Calculated properties

Calculations on Ti4VGa5 [P4/mmm] with SevenNet-0 (machine-learned potential) (remark: without LO-TO splitting) yield a highest optical phonon frequency at Γ of 226 cm^-1. Calculations on the (100) facet of HfAgZn [I4mm] (7.6 Å thin film) with HSE06 hybrid DFT (remark: doubtful: it includes the strain energy of another functional's geometry) yield an E_surf of 1.62 J/m². Calculations on InGa4PSb4 [R3m] with r²SCAN+SOC yield a DOS within ~0.4 eV of E_F of 0.050 states/eV per atom. With PET-MAD-S 1.6+D3(BJ) (machine-learned potential), we obtain for a two-dimensional (2D) nanosheet of LaFAt2 [R3m] (layer number N = 1) a cleaving energy of 0.29 J/m².